Calculated properties

Q: What does r2SCAN+rVV10 give for Au(111) on CaMoO4(001) (scheelite structure) (remark: this method failed a lab check: a work of adhesion's change between two substrates)?
A: The work of separation is 0.48 J/m², the work of adhesion (at most twice the metal's surface energy) is 0.48 J/m² and the contact angle is 128 degrees.

Q: What does r2SCAN+rVV10 give for BaB2Se6(001) on top of Cs2TeCl6(100)?
A: The work of separation is 0.15 J/m², the shortest distance across is 3.17 Å and the interface dipole is 0.70 eV.

Q: What does r2SCAN+rVV10 give for HoMg(111) on top of CaAg(010)?
A: The work of separation is 1.61 J/m², the shortest distance across is 2.78 Å and the contact potential is 0.04 eV.

Task: estimate the r2SCAN+rVV10 result for TiN(001) on MoC(10−11) (tungsten carbide structure).
Answer: work of separation 2.31 J/m², work of adhesion (at most twice the metal's surface energy) 2.31 J/m², contact angle 73 degrees and spacing 2.20 Å